Calculated properties

HfTiMoCo [F-43m], (110) surface, 4.4 Å film by MS-B86bl (remark: doubtful: it includes the strain energy of another functional's geometry) → surface energy 2.23 J/m²